Computed values

Calculations on Sn$_2$CGe (R3m) with PET-OMAD-S (machine-learned potential) yield a frequency of the lowest Γ-point optical mode (negative values denote imaginary frequencies) of 60.54 cm^-1.

Calculations on Pb$_2$ZrTiO$_6$ (PZT 50/50) (Fm$\bar{3}$m) with r²SCAN yield a calculated direct band gap of 2.893 eV.

Calculations on PdNi$_2$ (Immm) (uniaxial [001] strain of +1.5%) with WC yield an average DOS within approximately ±0.2 eV of the Fermi level of 1.728 states/eV per atom, a Fermi velocity averaged over the Fermi surface of 2.262 10⁵ m/s, a spin polarization P close to the Fermi level of -82.75 % and a largest on-site spin moment of 0.773 Bohr magnetons.

Calculations on Sn$_3$PtS$_6$Se$_2$ (Cm) (pressurized to 1 GPa) with GW (G₀W₀@PBE) yield a calculated direct band gap of 1.271 eV.

Calculations on CsTlTiF$_6$ (P3m1) (under uniaxial strain of -3% in the [11$\bar{2}$0] direction, other dimensions fixed) with PBEsol (remark: doubtful) yield a CBM effective mass of 6.82 m₀.

With MACE-MPA-0 (machine-learned potential), we obtain for MnFe$_4$Ni$_{11}$ (Cm) a bulk modulus B of 191 GPa.

With PET-OMat-S (machine-learned potential), we obtain for TaNbMo$_2$P$_4$ (Pmm2) a heat of formation of -0.8 eV per atom.

Calculations on a sheet of HfTaSe$_4$ (biaxially strained in plane by +1%) with LDA yield a vacuum work function of 5.2 eV.